[PBEsol ΔSCF on r²SCAN+rVV10 geometries] bare (10-10) facet of hexagonal wurtzite ZnO, surface Zn atom (bonded to 3 O, and to O of the adsorbate; 0.1 Å above the adsorbate-free surface's top heavy atom) beside reacted acetic acid (split into C2H3O2 (on Zn) and H (on O)), adsorption density 0.75 nm⁻² (remark: its calibration, in a metal, may not carry over; other products may be lower): BE(Zn 2p3/2) relative to E_vac of the surface prior to adsorption (single-line experimental calibration) = 1026.05 eV